| Crystal | Case | Method | Remark | Result |
|---|---|---|---|---|
| Ruddlesden-Popper Sr₄Ti₃O₁₀ with Ti-site Hf substitution (x = 2/2 per formula unit) | most stable configuration found, cell and ions fully relaxed, P21/c symmetry | r2SCAN+rVV10 | not checked against measurements; the Ruddlesden-Popper cell can't hold tilts that may lower it; its symmetry isn't settled | average Sr bond length 2.695 angstrom; shortest Sr bond length 2.464 angstrom; CN_eff(Sr) 9.4; maximum displacement of strontium atoms from their ideal sites 0.14 angstrom; average Ti bond length 1.964 angstrom; shortest Ti bond length 1.936 angstrom |
| perovskite SrZrO₃ with 1 Zn substituting for Zr and 1 O vacancy per 8 formula units | most stable of the configurations tested, unstressed, P1 space group | r2SCAN+rVV10 | not checked against measurements | average Sr bond length 2.667 angstrom; shortest Sr bond length 2.488 angstrom; CN_eff(Sr) 7.5; maximum displacement of strontium atoms from their ideal sites 0.25 angstrom; average Zr bond length 2.084 angstrom; shortest Zr bond length 1.898 angstrom |
| Cd-doped SrHfO₃ perovskite (1 Cd replacing Sr per 8 f.u.) | relaxed to zero stress, P4̄m2 symmetry | r2SCAN+rVV10 | not checked against measurements | average Sr bond length 2.682 angstrom; shortest Sr bond length 2.469 angstrom; CN_eff(Sr) 8.3; maximum displacement of strontium atoms from their ideal sites 0.15 angstrom; average Cd bond length 2.308 angstrom; shortest Cd bond length 2.301 angstrom |
| perovskite SrTiO₃:Ba,Hf (6 Ba_Sr + 6 Hf_Ti per 8 f.u.) | single SQS, zero stress, space group Cm | r2SCAN+rVV10 | not checked against measurements | average Sr bond length 2.834 angstrom; shortest Sr bond length 2.677 angstrom; CN_eff(Sr) 11.2; maximum displacement of strontium atoms from their ideal sites 0.11 angstrom; average Ba bond length 2.896 angstrom; shortest Ba bond length 2.743 angstrom |